At the HISS level, substitutional N at the O site in low-density amorphous InGaZnO4 (ρ = 5.53 g/cm³) (O site originally coordinated by Ga (1.86 Å), Zn (1.96 Å) and In (2.11 Å), E_F at the CBM, referenced to ½N2 and ½O2) (remark: a learned potential made the glass; not checked against measurements, and a related check on crystals missed; one site in one model) shows an E^f (q = +1) of 6.06 eV and an E^f (q = -1) of 3.58 eV.
According to HSE06, an O atom (bonded to 1 Ga at 1.96 Å, 2 Zn at 1.98 to 2.12 Å and 1 In at 2.09 Å; 2.9 Å from the defect's centre; 2.8 Å into the amorphous InGaZnO4 from the interface) at an O vacancy with added 2 F (charge 0; 2.0 Å into the amorphous InGaZnO4 from the interface) in a stack of amorphous InGaZnO4 with an amorphous SiO2 overlayer (model #2) (remark: one small model of the interface) has a ground-state intrinsic atomic orbital (IAO) charge on the oxygen atom of -1.01 e.
According to PBEsol, perovskite-phase BaTiO3 with Zr occupying 2 of the Ti sites in 8 formula units (one quasi-random cell, stress-free, space group Cm, pseudocubic axes a ≤ b ≤ c, single domain at 0 K and fixed strain) (remark: the same calculation in r2SCAN+rVV10 missed its lab check; the cell is polar, so this may be a frozen ferroelectric's response) has a mean static relative permittivity of 44.3, a static ε_r (E ∥ a) of 52.3, a zero-frequency dielectric constant for E ∥ b of 52.3 and a static permittivity ε_c of 28.5.
According to r2SCAN with semicore states, an O atom (bonded to 1 Ga and 3 Zn at 1.86 to 2.36 Å) in In-Ga-Zn oxide (amorphous, 1:1:4 metal atomic ratio) (defect-free quenched configuration #4) (remark: such values missed their lab check; a learned potential made the glass) has a ¹⁷O NMR quadrupolar coupling parameter C_Q of 2.63 MHz.